Simulation summary

monoclinic YSc3S6 [P21/m]
functional: HSE06 + spin-orbit coupling
intrinsic thermopower at 900 K: 27 μV/K

orthorhombic Gd(SeO3)Cl [Pnma]
functional: r2SCAN
total magnetic moment per atom: 0.0 μB/atom

chalcopyrite MgSiP2 [I-42d], at 600 K
functional: r2SCAN
κ_lat (a axis): 12 W/m·K
lattice thermal conductivity along the b axis: 12 W/m·K
lattice part of the thermal conductivity along c: 12 W/m·K

cubic Cu6InO8 [Fm-3m]
functional: r2SCAN
vibrational free energy at 50 K: 64 meV/atom
vibrational free energy at 100 K: 62 meV/atom
vibrational free energy at 200 K: 54 meV/atom
vibrational free energy at 298 K: 38 meV/atom
vibrational free energy at 600 K: -48 meV/atom
vibrational free energy at 1000 K: -219 meV/atom